Simulation summary

compound & case & functional & remark & site-to-site variation (1σ) in the In 3d core-level shift across the 21 sites where the atom in question is In [eV] \\
\hline
a-InGaO (In:Ga = 2:1) & nearest metal to an H on metal at interstitial H (charge -1) & r²SCAN ΔSCF & not checked against measurements; a learned potential made the glass; some sites include a lasting rearrangement of the glass; most sites probably have a lower form & 0.27 \\